With r²SCAN, we obtain for anti-bixbyite Mg3N2 a max. principal κL (300 K, BTE, r2SCAN) of 14.47 W/mK.
With r²SCAN, we obtain for γ-Sr2GeSe4 a volumetric mass density of 4.54 g/cm3, an E_compound − E_competing phases of -16 meV/atom and an energy of cohesion of 4.02 eV/atom. Experiment gives it a density of 4.66 g/cm³ (orthorhombic, calculated from lattice parameters).